crystal	system	method	remark	reaction energy without zero-point or thermal corrections [eV]	Gibbs free energy of reaction at 200 °C and 1 bar partial pressure of each gas [eV]	Gibbs free energy of reaction at 300 °C and 1 bar partial pressure of each gas [eV]	Gibbs free energy of reaction at 400 °C and 1 bar partial pressure of each gas [eV]
the reaction Ru(cymene)(tmm)(g) + 9 H2(g) + 3 NH3(g) → Ru(s) + 3 HCN(g) + 11 CH4(g)	cymene: p-cymene, tmm: trimethylenemethane	r²SCAN+rVV10//rev-vdW-DF2	this method missed its lab check, putting depositions too far uphill	-5.32	-6.09	-6.42	-6.71
reaction 3/2 Zn(C2H5)2(g) + 1/2 [RhCl3]2(g) → Rh(s) + 3/2 ZnCl2(g) + 3/2 C2H4(g) + 3/2 C2H6(g)	-	r²SCAN+rVV10//rev-vdW-DF2	this method missed its lab check, putting depositions too far uphill	-3.92	-5.42	-5.71	-5.99
reaction MoF6(g) + 3 chd(g) → Mo(s) + 3 C6H6(g) + 6 HF(g)	chd: 1,3-cyclohexadiene	rev-vdW-DF2	this method missed its lab check, putting depositions too far uphill	0.87	-2.54	-3.20	-3.87